Simulation summary

Ru on the Zn site (RuZn) in ZnO (zinc oxide) (charge 0, spin 2, about Cs symmetry, nucleus: Zn with 4 O at 1.96 to 1.97 Å, 3.15 Å from the atom with the most spin, mean of 2 alike) was studied in PBEsol on HSE06 geometries, where its ⁶⁷Zn quadrupolar coupling constant C<sub>Q</sub> equals -4.56 MHz and its net unpaired spin inside the atomic Voronoi polyhedron equals 0.017 electrons.